Simulation summary

MACE-MPA-0 (machine-learned potential) predicts that Nb2Co2GaSb (space group I-42d) has a Voigt–Reuss–Hill shear modulus of 78.04 GPa, a Young's modulus (Voigt–Reuss–Hill average) of 203.7 GPa, an elastic modulus C11 of 291.9 GPa, an elastic modulus C12 of 111.7 GPa, an elastic modulus C13 of 113.2 GPa and an elastic modulus C33 of 309.2 GPa.
HSE06 hybrid DFT predicts that a (100) film of HfPd2Cu (about 8 Å thick ({110} on the underlying tetragonal axes), with Li for the outermost Cu) has an E_vac − EF of 3.83 eV.